Calculated properties

When Ti2Ag in I4/mmm, no. 139 (in the Zr2Ag lattice) is calculated with CHGNet 0.3.0 (machine-learned potential) (remark: doubtful: it relaxed to a cell whose proportions differ from the given one's by over 8%), the lowest optical phonon at the zone centre (negative if imaginary) is 55.34 cm⁻¹. When MnCo2Ge in Fm-3m, no. 225 (in the MnCo2Si lattice) is calculated with PW91, the density of states within about 0.2 eV of the Fermi level is 0.296 states/eV per atom, the mean Fermi velocity is 5.359 10⁵ m/s, the spin polarisation near the Fermi level is 98.67 % and the largest spin moment on one atom is 2.903 μB. Experiment gives unstrained MnCo2Ge (L21, Fm-3m) an ordered moment of 3.6 μB (for Mn). We ran PET-OMat-S (machine-learned potential) on Ni2Cu3Al in Pm, no. 6 (+2.4% (001) biaxial strain, out-of-plane dimension fixed) and found that its energy relative to the unstrained cell is 14.19 meV/atom and its mean in-plane stress, positive in tension is 7.460 GPa. When rutile NbO2 is calculated with DFT-LDA, the density is 6.052 g/cm³, the mean distance to the nearest neighbour is 1.999 Å, the lattice constant a is 4.886 Å, the lattice constant c is 2.871 Å and the mean distance from the Nb site to its 6 nearest neighbours is 2.030 Å. In the lab, it shows a density of 5.9 g/cm³ (rutile type) and a = 4.84, c = 2.99 Å (rutile type, powder). When Fe3CoNi2P3 in Amm2, no. 38 is calculated with PET-OMat-S (machine-learned potential), the formation energy is -0.49 eV per atom. When BO2N in Pmm2, no. 25 (in the BC2N lattice) is calculated with DFT (PBE), the mean distance to the nearest neighbour is 1.426 Å and the mean distance from the O site to its 4 nearest neighbours is 1.731 Å. When GaInN2 in P-4m2 (at 1.5 GPa) is calculated with GFN1-xTB (tight binding), the lowest optical phonon at the zone centre (negative if imaginary) is 102.2 cm⁻¹. When tetragonal CsAuCl3 perovskite in I4/mmm, no. 139 (uniaxially strained by +1.6% along [001]) is calculated with DFT (PBE), the energy relative to the unstrained cell is 0.541 meV/atom and the uniaxial stress, positive in tension is 0.324 GPa.